DFT results

Mg2Cr3VTe8 in #166; r2SCAN+rVV10; highest magnetic moment on any atom 3.20 μ_B; magnetization 0.33 T; absolute spin polarisation at the Fermi level 97 %; FM stabilisation energy against the most favourable competing order 19 meV per magnetic atom